DFT results

MgWN2 (P63/mmc)
functional: HSE06
theoretical direct band gap: 2.418 eV

AuCoO₂ (P6₃/mmc), uniaxial strain ε = -0.75% along [0001]
functional: HSE06
theoretical direct band gap: 2.364 eV
strain energy: 0.829 meV per atom
applied uniaxial stress (σ > 0 for tension): -3.251 GPa

Cd₄HgZnTe₆ (P3m1), uniaxial strain ε = +3% along [0001]
functional: r2SCAN
theoretical direct band gap: 0.557 eV

Be₂BO₃H (R-3c), under biaxial strain of +1.5% in the (0001) plane
functional: HSEsol
theoretical direct band gap: 7.492 eV